First-principles data

We ran PBEsol on Cu-site Ir (IrCu) in T′-phase La2CuO4 (1 in 5) and found that its substitution energy is 1.0 eV.

When Cl substituting for S (site 2 of 2) in Hf2TaS4Se2 in P-3m1 (1 in 16) is calculated with LDA (remark: doubtful: it includes the strain energy of another functional's geometry), the substitution energy is -0.4 eV.

We ran SCAN+rVV10 on S-site Br (BrS) (site 2 of 2) in TaS2 in No. 166 (1 in 16) (remark: doubtful: it includes the strain energy of another functional's geometry) and found that its substitution energy is 0.1 eV.

We ran MACE-MPA-0 (machine-learned potential) on Mo-site Cd (CdMo) in A15 Mo3Ir (1 in 24) and found that its substitution energy is 1.4 eV.

When Te-site P (PTe) (3-fold site) in Chevrel-phase Mo3Te4 (1 in 16) is calculated with SevenNet-0 (machine-learned potential), the substitution energy is 0.2 eV.

When Si substituting for Ga in MgIr4Zn2Ga in P4/mmm (1 in 4) is calculated with r²SCAN, the substitution energy is -1.1 eV.

We ran PBEsol on W-site Ag (AgW) in CrB-type WB (1 in 14) and found that its substitution energy is 3.0 eV.

We ran r²SCAN on In-site Zn (ZnIn) (site 2 of 3) in In5GaN6 in No. 3 (1 in 10) and found that its substitution energy is 1.5 eV.

When Se-site I (ISe) (next to 3 In) in In4SnSe8 in No. 160 (1 in 16) is calculated with r²SCAN, the substitution energy is -0.2 eV.

We ran SOGGA on Te-site P (PTe) (site 2 of 2) in ordered CdSe0.2Te0.8 in No. 119 (1 in 12) (remark: doubtful: it includes the strain energy of another functional's geometry) and found that its substitution energy is 1.5 eV.

When Hf substituting for Zr in Zr2Ir3PtSi4 in C222 (1 in 6) is calculated with PET-OMat-S (machine-learned potential), the substitution energy is 0.4 eV.

When Zn substituting for In in InAlBi2 in I-42d (1 in 8) is calculated with r²SCAN, the substitution energy is 0.5 eV.

When Ga-site Ge (GeGa) in Zr2InGa2 in No. 127 (1 in 12) is calculated with r²SCAN, the substitution energy is 0.1 eV.

We ran r2SCAN+rVV10+SOC on Pb substituting for Ga (site 2 of 2) in γ-GaSe in R3m (1 in 14) (remark: doubtful: it includes the strain energy of another functional's geometry) and found that its substitution energy is 2.0 eV.

We ran SCAN+rVV10 on In-site Pb (PbIn) (site 6 of 6) in ordered InP0.375As0.625 in No. 8 (1 in 16) (remark: doubtful: it includes the strain energy of another functional's geometry) and found that its substitution energy is 1.4 eV.

We ran r2SCAN+D3(BJ)-ATM on Cs-site K (KCs) in Cs2ThCl6 in No. 225 (1 in 8) and found that its substitution energy is 0.6 eV.